First-principles data

Q: What does GGA-PBEsol give for the CsCl-type CuBe(210) surface?
A: The surface formation energy is 2.3 J/m².

Q: What does r2SCAN meta-GGA give for the Pd5Au2O8(121) surface [P-1, #2]?
A: The surface formation energy is 1.0 J/m².

Task: estimate the r2SCAN meta-GGA result for the In2Ti2O7(211) surface [Fd-3m, #227].
Answer: surface formation energy 1.0 J/m²

Task: estimate the r2SCAN meta-GGA result for the GaGe2(103) surface [I41/amd, #141].
Answer: surface formation energy 0.7 J/m²

Q: What does r2SCAN meta-GGA give for the distrontium cerate(010) surface [Pbca, #61]?
A: The surface formation energy is 0.8 J/m².

Q: What does r2SCAN meta-GGA give for the ordered CdSe0.25S0.75(110) surface [P-43m, #215]?
A: The surface formation energy is 0.4 J/m².

Task: estimate the r2SCAN meta-GGA result for the (10-13) surface of Nb2CN [P63/mmc].
Answer: surface formation energy 2.2 J/m²

Task: estimate the GGA-PBEsol result for the ScMnCo4Al2(100) surface [P4/mmm, #123].
Answer: surface formation energy 2.4 J/m²